Computed values

## amorphous InGaZnO4 generated with a cooling rate of 3 K/ps, O atom (bonded to 3 In and 1 Zn; 3.02 Å from the defect) at interstitial H (charge -1; as H on metal; nearest metals In at 1.9 Å, In at 2.0 Å, Ga at 2.7 Å, Ga at 2.8 Å and Zn at 3.0 Å)
r²SCAN results
remark: such values missed their lab check; a learned potential made the glass; usually not the lowest form at this charge
¹⁷O QCC (C_Q): -1.21 MHz
quadrupole asymmetry parameter η: 0.14